Compound & Space group & Method & Absorption of a small sphere in water (400 to 700 nm) [μm²/μm³] & Absorption of a small sphere in water (700 to 1350 nm) [μm²/μm³] \\
\hline
Mo2WVNb & P2_1/m & r2SCAN & 11 & 3.8 \\